Calculated properties

| Compound | Space group | System | Method | Remark | Result |
|---|---|---|---|---|---|
| triclinic C18H13Cl2NO2 | P-1, triclinic | - | r2SCAN+rVV10 | - | E_hull 253 meV/atom; cohesion energy 5.19 eV/atom; crystal density 1.53 g/cc |
| cubic Ir3Sr2O9 | I23, cubic | - | r2SCAN | - | B0 102 GPa |
| monoclinic NpPb2RbBr8 | P2/m, monoclinic | - | r2SCAN+rVV10 | - | minimum neptunium–bromine bond distance d_min 2.88 angstrom; minimum lead–bromine bond distance d_min 2.95 angstrom; minimum rubidium–bromine bond distance d_min 3.29 angstrom |
| Tl-1201 (CuBa2TlO5) | - | - | HSE06 | - | magnitude of the largest Cu magnetic moment within atomic spheres 0.49 μB; magnitude of the largest O magnetic moment within atomic spheres 0.25 μB |
| rhombohedral La3TlRb4O8 | R-3m, rhombohedral | - | r2SCAN shifted to the HSE06 gap | - | ordinary-ray index of refraction at a wavelength of 589 nm 2.06; refractive index along the c axis at 589 nm 1.93 |
| tetragonal PtLa2CaSr | P4/mmm, tetragonal | - | r2SCAN | - | avg. Bader vol. (Sr) 35.7 Å3; avg. Bader vol. (Ca) 19.7 Å3; avg. Bader vol. (La) 46.5 Å3; avg. Bader vol. (Pt) 48.2 Å3 |
| Heusler SnTiFe2 | - | - | r2SCAN | - | intraband plasma frequency 2.69 eV; √⟨v_F²⟩ 2.73 ×10⁵ m/s; interconnect figure of merit ρλ 20.4 ×10⁻¹⁶ Ω m² |
| orthorhombic Ni9La2Ge | Cmmm, orthorhombic | - | r2SCAN | - | magnetization 0.10 T; spin polarization at EF -52 % |
| tetragonal PdMo4Nb5 | P4/mmm, tetragonal | - | r2SCAN | - | modulus of rigidity (G) 63.8 GPa; modulus of elasticity in tension 174 GPa; Poisson's ratio 0.37; crystal density 9.48 g/cc; B 215 GPa; universal anisotropy 0.67 |
| cubic Co2TaTi | Fm-3m, cubic | - | r2SCAN | - | DOS(EF) (with SOC) 0.88 per eV per atom; cohesive energy Ec including the spin-orbit interaction 5.65 eV/atom |
| triclinic Mo2Gd5O12 | P1, triclinic | - | r2SCAN+U shifted to the HSE06 gap | - | principal index of refraction at λ = 589 nm with vibration direction 4° from c 2.20; n (λ = 589 nm, E ⊥ ac) 2.39; index of refraction at 4° to the a-axis for a wavelength of 589 nm 2.52 |
| monoclinic PuMg2Li3O6 | C2/m, monoclinic | - | r2SCAN | - | electron effective mass mn* (density of states) 22 m0; conduction band effective density of states Nc at 300 K 2.5e+21 cm⁻³; CB1–CB2 separation within the CBM spin channel 0.40 eV; hole effective mass mh* 12 m0; m*_DOS,h 9.3 m0; NV (300 K) 7.1e+20 cm⁻³ |
| Y2Ir2Zn3 | C2/m | 193Ir Mössbauer spectrum | r2SCAN | - | isomer shift (IS) at the Ir site relative to Ir metal 1.08 mm/s |
| monoclinic USr2Tl3S6 | C2/m, monoclinic | - | r2SCAN+rVV10 | - | 46 component of the elastic stiffness tensor in Voigt notation 9.5 GPa |
| C11H20PPd | P-1 | - | r2SCAN+rVV10 | - | E_f -0.10 eV/atom |
| VCrIr6 | P-6m2 | - | r2SCAN | metallic, and in good metals electrons carry most of the heat | Pugh's ratio B/G 1.72; longitudinal sound velocity vL 5.54 km/s; shear sound velocity 3.17 km/s; average acoustic velocity 3.52 km/s; Debye temperature TD 438 K; κL,min 1.2 W m-1 K-1 |